First-principles data

Calculations on a Cl dopant on an O site complexed with a La dopant on a Zr site (ClO–LaZr) in monoclinic zirconia (P2_1/c) (charge -1, spin 1/2, on the O site with 3 Zr at a mean 2.09 Å, about C1 symmetry, nucleus: Cl with 2 Zr at 2.46 to 2.49 Å, 2 O at 2.60 to 2.67 Å and 1 La at 2.78 Å, part of the defect, 2.49 Å from the atom with the most spin) with PBEsol on HSE06 geometries (remark: the isotropic part lacks core polarization; in a test radical the isotropic part was over 25% off the all-electron value) yield an isotropic ³⁵Cl hyperfine coupling a of -1.76 MHz and an axial ³⁵Cl hyperfine coupling b (A∥ = a + 2b) of -0.34 MHz. Calculations on an O atom (bonded to 2 In and 2 Zn; 3.88 Å from the defect) at an O vacancy with one H 4.0 Å away (charge -1; as H on metal; the missing O was bonded to 4 Zn; the metals nearest to the vacant site are In at 1.9 Å, Zn at 2.0 Å, Zn at 2.0 Å, Zn at 2.0 Å and In at 3.2 Å) in amorphous In-Zn-O with In:Zn = 1:5 with LAK on r²SCAN geometries (remark: such values missed their lab check; a learned potential made the glass; it may ionize in a larger cell; metals trap two of the electrons, and in HSE06 such forms are almost never as stable as charge +1) yield a quadrupole coupling C_Q of ¹⁷O of -1.72 MHz. Calculations on a Rh dopant on a Ga site (RhGa) in zinc blende gallium arsenide (in the q = +2 charge state) with DFT (r2SCAN) (remark: such values missed their lab check; one k-point can split like atoms by about 0.3 eV) yield an initial-state As 3d binding-energy shift from the perfect crystal (mean over 3 atoms 2.4 Å from the defect's centre, the lower in value of 2 sorts there) of 0.84 eV and an initial-state As 3d binding-energy shift from the perfect crystal (one atom 2.4 Å from the defect's centre, the higher in value of 2 sorts there) of 0.91 eV. With r²SCAN with a full core hole, we obtain for an O atom (neighbours Ga at 1.89 Å (which has 6 O), Ga at 1.89 Å (4 O), Ga at 1.94 Å (4 O)) in amorphous Ga-Zn-O with Ga:Zn = 5:1 (undefected host, quenched structure no. 6, broadening width 1 eV, energies corrected to reproduce the experimental peak in ZnO) (remark: such values missed their lab check; a learned potential made the glass) an onset of the O K-edge absorption (where the cross-section reaches 0.25 Mb) of 532.40 eV, a centroid of the O K-edge absorption (over 528 to 548 eV) of 538.99 eV, a peak energy of the O K-edge absorption (1st of 3 peaks) of 535.5 eV, a peak energy of the O K-edge absorption (2nd of 3 peaks) of 542.5 eV and a peak energy of the O K-edge absorption (3rd of 3 peaks) of 546.9 eV. Calculations on oxygen ingress at the Ni/Si-terminated (010) face of NiSi (cell axes with b < a < c, 1.7 O/nm², from the most stable site within the top 2.15 Å to the most stable site 2.15–4.3 Å below the surface) with BEEF-vdW on rescaled rev-vdW-DF2 geometries (remark: not checked against measurements; the saddle leads to a state with a displaced host atom) yield an overall barrier (without zero-point energy) of 0.66 eV. Calculations on the reaction SiH3SiH2SiH2* → SiH2SiH2* + SiH3* on Sc/Si-terminated ScSi(010) (axes c < a < b) with RPBE//rev-vdW-DF2 (remark: an adsorbate has partly split) yield an activation barrier from the adsorbed reactant of 0.39 eV. Calculations on the intermediate in the aqueous oxidation of the Si-H bond of Si(SiH3)3-H (a cluster model of silicon) by HO2⁻ (2 further explicit waters, etchant at 1 mol/L, multistep oxidation; at this point: adduct) with ωB97M-V/SMD//B3LYP-D4 yield a Si-H Wiberg bond order (bond to the leaving group) of 0.69, an intrinsic atomic orbital charge on the central Si of 0.27 e, an intrinsic atomic orbital charge on the leaving H of -0.29 e and a Si-O Wiberg bond order (new bond) of 0.36. With DFT (r2SCAN), we obtain for Sr:Hf0.5Zr0.5O2 in the antipolar Pbca phase, 3.12 cation% Sr, with compensating V_O on 1.56% of O sites (epitaxial constraint: polar phase (111), biaxial strain 0%, orientation of lowest energy for this phase, 1 SQS, Zr16Hf15SrO63) (remark: not checked against measurements) an energy relative to the polar Pca21 film of -12.6 meV per formula unit. Calculations on an O dopant on a P site complexed with a S dopant on a P site (OP–SP) in zinc blende indium phosphide (charge +1, spin 1/2, about Cs symmetry, nucleus: In with 1 O at 2.31 Å, 2 P at 2.58 Å and 1 S at 2.72 Å, with the most spin) with PBEsol on HSE06 geometries (remark: this charge is never the stable one; the isotropic part lacks core polarization) yield an isotropic ¹¹⁵In hyperfine coupling a of 1715 MHz and an axial ¹¹⁵In hyperfine coupling b (A∥ = a + 2b) of 23.8 MHz. With harmonic transition-state theory on RPBE//rev-vdW-DF2, we obtain for the reaction Ir(CH2CHCHCH2)(Cp)* → Ir(CH2CHCCH2)(Cp)* + H* on Ir(211) precovered with 1.6 (Cp) per nm² (simulation cell of 1.82 nm² in the surface plane) (remark: may be too fast, as any rise to the separated fragments isn't counted) a log10 of the forward rate constant in s⁻¹ (200 °C) of 6.5, a log10 of the forward rate constant in s⁻¹ (300 °C) of 7.6, a log10 of the forward rate constant in s⁻¹ (400 °C) of 8.4 and a log10 of the reaction probability per collision from the gas (300 °C, if the layer doesn't block it) of 0.0. Calculations on Al on La's site next to interstitial H in hexagonal La2O3 (P-3m1) (charge 0, spin 1/2, about C1 symmetry, nucleus: H with 1 O at 0.98 Å and 3 La at 2.69 to 2.92 Å, part of the defect, 2.69 Å from the atom with the most spin) with DD-PBE0 on HSE06 geometries (remark: this charge is never the stable one; the cell is far too small for this state) yield an isotropic ¹H hyperfine coupling a of 0.23 MHz, an axial ¹H hyperfine coupling b (A∥ = a + 2b) of 0.80 MHz and a net spin on the atom (in its Voronoi cell) of 0.003 electrons. With DD-r²SCAN, we obtain for a C dopant on an O site complexed with a Lu dopant on a Hf site (CO–LuHf) in baddeleyite-type hafnium oxide (ground-state configuration in each charge state) (remark: the supercell may bias an open shell's anisotropy; not checked against measurements) a lowest principal value of the elastic dipole (positive if it expands the crystal) (charge +2, Fermi level at the valence band top) of -4.0 eV, a middle principal value of the elastic dipole (positive if it expands the crystal) (charge +2, Fermi level at the valence band top) of 7.6 eV and a highest principal value of the elastic dipole (positive if it expands the crystal) (charge +2, Fermi level at the valence band top) of 9.9 eV.